Relaxed structures from a DFT study of an In vacancy near the interface of Al2O3 on cation-terminated In0.5Ga0.5As(001)

They can include metastable forms and reference structures, such as a clean host or a free molecule. Learned potentials proposed many of the starting structures, and made any amorphous part.

A periodic cell (Al116As96Ga56H4In55O196, charge +2, net moment 1 μB), relaxed in HSE06:
523
Lattice="11.849 11.7451 0 -11.849 11.7451 0 0.4268 0.5867 31.418" pbc="T T T"
In -5.328 5.607 0.026
In -11.354 11.865 0.018
In -5.333 17.366 0.003
Ga -2.735 3.125 0.108
O -4.029 10.538 0.133
O 7.875 10.571 0.116
In 0.509 11.845 0.065
Ga -2.763 14.852 0.052
Ga 2.666 3.33 0.192
Ga 2.672 15.035 0.232
In -0.403 6.584 0.266
In -0.413 18.358 0.276
In -5.728 11.782 0.46
In 6.182 11.802 0.469
Ga -8.933 9.173 0.835
Ga -2.896 9.242 0.824
Ga 2.948 9.168 0.845
Ga 8.965 9.252 0.817
As 4.402 4.747 1.507
As 4.407 16.471 1.539
As -4.195 13.529 1.64
As -1.565 16.423 1.621
As -1.572 4.7 1.685
As 7.708 13.531 1.721
As -4.307 19.188 1.743
As -4.314 7.427 1.768
As 1.563 7.476 1.818
As -1.309 10.762 1.846
As 10.564 10.759 1.841
As -10.145 13.415 1.784
As 1.711 13.394 1.834
As 1.552 19.239 1.866
As -7.439 10.622 2.038
As 4.462 10.635 2.017
In -5.899 15.008 3.036
In 0.11 3.216 3.1
In 0.066 14.946 3.104
In 5.959 15.002 3.088
Ga 3.133 6.103 3.167
Ga -2.815 12.096 3.209
Ga -2.953 17.748 3.187
Ga 3.127 17.83 3.202
Ga -2.936 6.064 3.269
In 6.018 8.947 3.263
In -5.839 8.954 3.276
In 0.086 9.123 3.283
Ga 9.128 12.075 3.262
In 0.086 20.913 3.324
Ga 3.034 12.085 3.413
Ga -8.834 12.151 3.388
As 1.705 4.662 4.609
As -4.202 10.527 4.616
As 1.713 16.355 4.623
As -1.476 19.227 4.608
As -4.27 4.578 4.717
As -7.513 7.617 4.743
As -1.531 7.59 4.674
As 4.358 7.603 4.732
As 7.675 10.537 4.664
As 4.501 13.539 4.733
As -7.346 13.556 4.701
As -1.522 13.576 4.698
As -4.312 16.35 4.681
As -1.339 1.746 4.815
As 1.688 10.538 4.782
As -10.221 10.673 4.867
Ga 8.731 8.713 5.871
Ga 3.047 3.224 6.09
In 0.119 6.15 6.098
In 5.95 6.079 6.137
Ga -2.875 9.083 6.139
In -5.79 11.985 6.116
In 0.051 12.054 6.149
In 0.147 17.825 6.137
Ga -2.824 3.204 6.227
In -5.843 6.131 6.161
Ga 3.022 9.075 6.223
In 6.027 11.962 6.16
Ga -2.91 14.951 6.181
Ga 3.058 14.953 6.171
As 0.045 0.194 6.312
Ga -8.834 9.093 6.268
As 1.62 1.694 7.506
As 4.366 4.642 7.643
As -1.497 4.728 7.623
As -4.259 7.63 7.611
As 1.658 7.598 7.649
As -7.41 10.568 7.63
As -1.526 10.559 7.611
As 4.398 10.566 7.642
As -4.248 13.458 7.639
As 1.673 13.495 7.625
As 7.612 13.461 7.643
As -1.509 16.419 7.612
As 4.39 16.444 7.633
As 7.555 7.568 7.652
As 1.612 19.375 7.657
In -0.087 20.975 8.921
In 0.062 3.206 9.047
Ga 3.033 6.137 9.098
Ga -2.881 6.187 9.092
In -5.845 9.082 9.112
In 0.051 9.091 9.087
In 5.959 9.091 9.092
Ga -8.833 11.992 9.073
Ga -2.876 12.004 9.112
Ga 3.024 12.04 9.109
In -5.846 14.938 9.088
In 0.071 14.948 9.105
In 5.986 14.99 9.112
Ga -2.851 17.867 9.099
Ga 3.024 17.906 9.11
Ga 8.724 12.299 9.457
As 1.649 4.673 10.537
As -10.255 10.546 10.492
As 1.647 10.559 10.548
As -7.481 13.492 10.529
As -4.249 16.43 10.547
As -1.522 19.402 10.516
As -4.243 4.717 10.556
As -1.513 7.614 10.578
As 4.419 7.576 10.571
As -4.247 10.54 10.574
As 7.585 10.5 10.601
As -1.509 13.473 10.578
As 4.401 13.508 10.565
As 1.645 16.457 10.557
As 4.406 19.345 10.566
As -1.458 1.802 10.668
Ga 3.021 3.228 12
Ga -2.899 9.056 12.047
Ga 2.995 9.051 11.973
In -5.832 12.054 12.003
Ga -2.868 14.979 12.018
Ga 3.017 14.998 12.011
In 0.078 17.939 12.046
Ga 2.971 20.801 11.957
Ga -2.886 3.309 12.08
In 0.085 6.149 12.061
In 6.043 6.144 12.074
In -5.823 6.171 12.079
Ga 8.979 9.026 12.073
In 0.078 12.011 12.076
In 11.958 11.978 12.107
In 6.011 12.075 12.054
As -7.483 10.531 13.342
As 4.384 10.516 13.367
As 1.646 1.83 13.495
As 4.407 4.664 13.478
As 1.657 7.643 13.536
As -1.54 10.506 13.5
As 10.31 10.504 13.516
As -4.248 13.558 13.473
As 1.644 13.574 13.483
As 7.614 13.57 13.498
As -1.495 16.428 13.516
As 4.407 16.423 13.488
As 1.646 19.407 13.542
As -1.484 4.694 13.572
As -4.213 7.601 13.581
As -4.211 19.33 13.583
Ga -8.78 12.033 14.776
Ga 3.064 12.037 14.772
Ga 3.049 6.13 14.941
In -5.882 9.166 14.878
In 5.983 9.153 14.897
Ga -2.878 12.052 14.895
Ga 8.979 12.057 14.916
Ga 3.043 17.885 14.944
In -5.884 14.953 14.999
In 5.957 14.966 15.014
In 0.078 3.24 15.109
Ga -2.84 6.101 15.097
In -0.043 9.01 15.052
In 0.075 15.001 15.08
Ga -2.827 17.819 15.081
In -0.041 20.754 15.076
As -10.26 10.722 16.226
As 1.589 10.717 16.216
As -4.415 10.78 16.305
As 7.443 10.777 16.315
As -7.331 13.233 16.337
As 4.515 13.233 16.339
As 4.499 7.579 16.375
As 4.496 19.335 16.371
As 1.762 4.718 16.496
As -1.486 13.371 16.469
As 10.367 13.362 16.495
As -4.216 16.299 16.523
As 7.631 16.306 16.532
As 1.756 16.464 16.49
As -1.455 7.468 16.683
As -1.458 19.197 16.683
Ga 2.898 9.069 17.412
Ga 2.897 20.816 17.418
Ga -3.098 9.129 17.495
Ga 8.758 9.122 17.502
Ga -8.77 14.664 17.641
Ga 3.076 14.667 17.641
In -5.446 6.467 17.802
In 6.413 6.46 17.8
In 0.414 0.517 18.026
In 0.406 12.272 18.006
Ga -2.981 14.577 18.009
Ga 8.864 14.582 18.018
O 1.532 8.018 18.158
O 1.532 19.761 18.162
In 0.503 6.207 18.319
In -5.752 12.148 18.298
In 6.096 12.15 18.301
In 0.507 17.949 18.32
O -4.471 8.177 18.387
O 7.379 8.175 18.388
O 1.626 2.139 18.586
O 1.624 13.885 18.585
O -3.99 13.245 18.929
O 7.856 13.248 18.935
O -7.5 15.087 18.947
O 4.346 15.089 18.948
H -2.216 3.737 19.025
H -2.214 15.477 19.018
O -9.007 10.027 19.093
O 2.844 10.029 19.087
O -3.081 10.17 19.114
O 8.771 10.165 19.121
O 3.392 6.027 19.514
O 3.391 17.775 19.519
Al 1.382 9.001 19.596
O -7.488 12.457 19.597
O 4.362 12.459 19.6
Al 1.382 20.739 19.602
O -6.091 10.274 19.673
O 5.758 10.273 19.673
O 0.747 4.636 19.764
Al 4.598 4.844 19.796
Al -4.605 9.307 19.762
Al 7.243 9.305 19.763
O 0.746 16.379 19.765
Al 4.595 16.59 19.798
O -5.764 17.585 19.783
O 6.082 17.588 19.786
O -0.311 9.357 19.853
O -0.188 11.784 19.921
O 11.662 11.781 19.939
O -0.311 21.099 19.854
Al 1.18 2.97 20.077
Al -1.635 10.647 20.126
Al 10.216 10.645 20.134
Al -7.781 10.8 20.149
Al 4.067 10.801 20.147
Al 1.18 14.713 20.079
O -0.036 6.966 20.46
O -0.029 18.712 20.464
Al -7.44 14.001 20.582
Al 4.406 14.002 20.585
O -0.353 2.51 20.818
Al -3.802 13.227 20.754
Al 8.043 13.228 20.76
O -0.351 14.254 20.827
O 2.301 8.328 20.946
O -5.54 13.957 20.898
O 6.306 13.96 20.905
Al 3.128 6.819 20.997
Al 3.129 18.562 21.005
O 2.303 20.072 20.954
O 2.632 2.941 21.089
O -2.243 12.238 21.113
O 9.602 12.238 21.121
O 2.631 14.686 21.091
Al 0.488 5.524 21.248
O -4.626 8.215 21.192
O 7.225 8.213 21.193
Al 0.491 17.267 21.25
Al -0.809 8.349 21.337
Al -0.805 20.092 21.34
Al -5.618 6.717 21.358
Al 6.232 6.714 21.355
O -2.233 9.539 21.4
O -7.061 15.773 21.376
O 4.786 15.775 21.379
O -2.228 21.28 21.405
O -3.243 14.845 21.499
O 8.603 14.848 21.5
Al -0.392 12.592 21.619
Al 11.452 12.599 21.633
O -8.624 10.628 21.797
O 3.221 10.63 21.793
Al -1.519 3.292 21.941
O -4.464 11.939 21.927
O 7.379 11.94 21.931
Al -5.101 15.434 21.908
Al 6.746 15.439 21.913
O 2.152 5.67 21.99
O 4.586 6.931 21.979
Al -1.518 15.035 21.95
O 2.153 17.411 21.994
O 4.586 18.676 21.987
O -0.856 4.915 22.234
O -7.504 12.944 22.169
O 4.342 12.946 22.174
O -0.853 16.66 22.234
O -4.878 17.185 22.347
Al 3.101 4.09 22.434
O -10.566 12.674 22.382
O 1.281 12.677 22.382
Al 3.101 15.834 22.44
O 6.967 17.189 22.354
O -1.92 7.396 22.466
Al -3.322 8.555 22.491
O 0.375 9.045 22.523
Al 2.191 9.256 22.465
O -1.914 19.139 22.472
Al -3.318 20.297 22.492
O 0.377 20.794 22.525
Al 2.194 21 22.472
Al -5.825 12.839 22.613
Al 6.021 12.845 22.618
Al -2.827 11.493 22.803
Al 9.015 11.498 22.81
Al -8.941 12.116 22.813
Al 2.904 12.115 22.816
O -0.943 11.435 23.005
O 10.9 11.439 23.022
O -0.805 2.317 23.242
O -0.806 14.074 23.261
O -5.281 14.44 23.355
O 6.564 14.447 23.362
Al -1.535 6.038 23.488
Al -1.525 17.78 23.494
O 1.639 3.752 23.602
O 2.921 8.106 23.623
O 1.644 15.494 23.613
O 2.921 19.845 23.632
O 4.19 4.763 23.69
O -3.261 9.963 23.661
O 8.587 9.962 23.661
O 4.194 16.507 23.696
Al 1.076 2.065 23.783
Al 3.841 6.566 23.791
O -4.214 7.692 23.831
Al -0.006 10.223 23.806
Al 1.066 13.81 23.786
Al 3.848 18.31 23.802
O -4.211 19.432 23.832
Al -0.005 21.968 23.811
Al -4.533 5.99 24.04
O -2.962 12.898 23.96
O 8.876 12.911 23.959
Al -4.517 17.727 24.031
O 1.826 10.331 24.057
O 1.828 22.074 24.063
O -2.862 5.184 24.242
O -2.854 16.919 24.24
O -0.063 6.367 24.437
O -5.636 12.21 24.383
O 6.207 12.217 24.386
O -9.016 13.036 24.353
O 2.829 13.03 24.359
O -0.054 18.104 24.445
Al -4.468 13.518 24.592
Al 7.372 13.527 24.603
Al 1.217 5.115 24.716
O 5.304 6.809 24.738
Al 1.226 16.853 24.733
O 5.312 18.555 24.747
Al -1.506 13.435 24.918
Al 10.348 13.431 24.899
Al -3.638 8.944 25.092
Al 8.213 8.942 25.091
Al 2.436 8.979 25.084
Al 2.438 20.724 25.091
O 0.276 1.468 25.23
O 2.662 5.946 25.242
O -0.791 9.562 25.232
O 0.273 13.206 25.236
Al -6.779 16.433 25.236
Al 5.07 16.418 25.245
O -5.015 16.541 25.239
O 6.835 16.536 25.245
O -0.785 21.302 25.237
O 2.674 17.681 25.261
O -5.459 9.554 25.412
O 6.391 9.555 25.398
O -2.335 19.311 25.546
O -2.344 7.568 25.551
Al -3.281 4.147 25.712
Al -0.413 7.776 25.698
Al -3.282 15.89 25.716
Al -0.406 19.516 25.702
O -1.582 3.363 25.779
O -1.579 15.109 25.804
Al -6.417 8.163 25.903
Al 5.43 8.165 25.882
Al -5.731 11.239 25.867
Al 6.112 11.235 25.861
Al -8.122 13.231 25.875
Al 3.727 13.22 25.88
O -7.204 14.803 25.964
O 4.651 14.789 25.968
O -3.98 14.266 26.052
O 7.867 14.268 26.072
O 1.281 8.321 26.206
O 3.762 8.765 26.204
O 1.285 20.058 26.21
O 3.763 20.512 26.213
O 1.061 4.322 26.301
O 9.789 12.249 26.279
O -2.065 12.255 26.303
O 1.068 16.058 26.318
O -7.229 11.842 26.549
O 4.614 11.826 26.549
O -3.215 9.702 26.689
O 8.633 9.701 26.687
Al -1.527 10.509 26.691
Al 10.326 10.509 26.691
Al 0.769 1.063 26.835
Al 0.776 12.799 26.836
O 4.555 5.384 26.903
O 4.57 17.111 26.919
Al 2.646 5.121 27.001
O -0.679 6.581 27.049
Al 2.655 16.857 27.022
Al -2.438 18.402 27.048
Al -0.399 3.678 27.078
Al -2.442 6.656 27.052
O -5.243 7.475 27.093
O 6.595 7.492 27.087
O 0.281 11.182 27.058
O -9.425 13.247 27.115
O 2.428 13.24 27.123
Al -0.392 15.412 27.099
O -0.676 18.321 27.056
O 0.28 22.935 27.056
O -4.866 12.058 27.23
O 6.981 12.057 27.217
O -3.088 5.042 27.26
O -3.113 16.805 27.252
Al -3.36 13.046 27.386
Al 8.496 13.021 27.361
Al 2.638 8.106 27.583
Al 2.636 19.848 27.589
Al -6.978 15.438 27.725
Al 4.888 15.418 27.733
O -0.26 2.088 27.872
O -0.256 13.815 27.884
O 1.957 6.466 27.974
Al -4.173 8.84 28.031
Al 7.671 8.84 28.027
O 1.957 18.205 27.987
Al 5.616 6.354 28.122
Al 5.635 18.078 28.13
O 3.12 3.83 28.198
O -0.985 9.453 28.207
O 3.135 15.562 28.213
O -0.988 21.209 28.211
Al 0.298 6.217 28.434
O 4.198 7.587 28.406
Al 5.446 12.132 28.356
Al -6.41 12.158 28.351
Al 0.298 17.956 28.445
O 4.202 19.319 28.402
O -2.952 7.462 28.471
O -5.727 9.696 28.48
O 6.117 9.729 28.468
O -6.917 13.876 28.477
O 4.942 13.854 28.479
O -3.088 14.438 28.532
O 8.864 14.411 28.54
O -5.578 16.39 28.479
O 6.309 16.356 28.474
O -2.949 19.213 28.461
Al 0.409 10.407 28.599
Al 0.395 22.18 28.61
O -0.077 4.51 28.675
O 2.003 9.534 28.681
Al -8.745 13.724 28.739
Al -3.841 15.989 28.71
Al 8.05 15.958 28.722
O -0.068 16.245 28.693
O 1.992 21.289 28.675
O 9.248 12.055 28.824
Al 3.112 13.709 28.751
O -2.595 12.085 28.866
O -8.109 11.925 29.14
O 3.747 11.913 29.144
Al -1.214 13.11 29.238
Al 10.554 13.187 29.206
Al -6.623 8.558 29.435
Al 5.231 8.58 29.424
Al -1.819 20.221 29.446
Al -1.819 8.474 29.451
O -3.35 9.517 29.503
O 8.482 9.502 29.514
O -0.362 7.191 29.679
Al -8.787 10.486 29.739
O -0.041 11.75 29.723
O -0.364 18.937 29.684
O -0.082 23.54 29.708
O -5.662 7.09 29.77
O 6.202 7.123 29.752
Al 3.062 10.483 29.753
Al -3.783 11.158 29.774
Al 8.073 11.152 29.763
O -5.33 12.046 29.841
O 6.539 12.058 29.848
O 1.753 2.155 29.917
O 1.755 13.877 29.928
Al 0.649 3.545 30
Al 0.659 15.274 30.017
O -3.534 16.501 30.44
O -3.522 4.718 30.46
O -0.943 2.69 30.568
O -7.649 9.385 30.581
O 4.215 9.391 30.582
O -0.941 14.407 30.556
H -7.684 15.043 30.661
H 4.173 15.002 30.699
O 1.484 4.659 31.064
O 1.501 16.374 31.087
O -1.402 8.755 31.195
O -9.688 10.787 31.223
O 2.185 10.785 31.247
O -1.384 20.53 31.183
